Within HSE06, an antimony atom occupying a silicon lattice site in ordered Ge₀.₂₅Si₀.₇₅ [P4̄m2] (an ordered alloy, on the 2g site with 2 Si + 2 Ge neighbours at a mean 2.38 Å) (remark: a further charge may be stable; this method missed its lab check) is found to have an upper limit of the stable charge-state range of 1 e and a lower end of the stable charge-state range of 0.00 e.
Within r2SCAN with HSE06 band edges, an erbium atom occupying a carbon lattice site in 3C-silicon carbide (remark: this method missed its lab check) is found to have an upper limit of the stable charge-state range of 4 e.
Within r2SCAN with HSE06 band edges, F on O's site in cubic Y2O3 [Ia-3] (remark: a further charge may be stable; this method missed its lab check) is found to have an upper limit of the stable charge-state range of 1 e and a lower end of the stable charge-state range of 0.00 e.
Within r2SCAN+rVV10 with HSE06 band edges, an iron atom occupying a boron lattice site in h-boron nitride [P6₃/mmc] (remark: a charge may not be stable; this method missed its lab check) is found to have an upper limit of the stable charge-state range of 2 e.